DFT results

TiMo3S4Te4 in P3m1 by HSE06+D3(BJ) → average volume per atom 20.0 Å^3/atom